calcium hafnate (CaHfO3) [I4/mcm] by r²SCAN shifted to the HSE06 gap → direct absorption edge (α = 1 μm⁻¹) 6.19 eV, calculated absorption onset relative to the band gap 0.37 eV, direct absorption edge (α = 10 μm⁻¹) 6.46 eV, direct-transition absorption coefficient α(589 nm) 0.00 per μm, maximum theoretical PV efficiency for a 0.5-micrometer-thick absorber (direct absorption only) 0.0 %
CoHoB5O10 [P2_1/c] by r²SCAN+U (remark: 4f levels left out) → energy above the ground-state hull 2 meV atom⁻¹, crystal density 4.83 g/cm3, net non-4f magnetic moment 3 μB per formula unit